Calculated properties

Si→C substitution at the coincident-site-lattice interface of C54 TiSi2(001) and TaN(0001) (WC type, Ta-terminated), one solute atom per 1.38 nm², matched at 7:19 surface cells, rotated by 4.2°, TaN strained by -1.2% and -1.8%, with a the shortest axis and c the longest | r²SCAN (remark: not checked against measurements; an idealized interface, with no sites tried inside the TaN; the host has moments that may be an artifact; a lower, rearranged form on a fracture surface isn't counted; may depend strongly on the coverage; the conductor would break within itself first) | free-surface segregation energy from its most stable form, off the lattice sites beside an empty Si site, in bulk TiSi2 (negative if bound) (solute on the TiSi2 fracture surface): -2.42 eV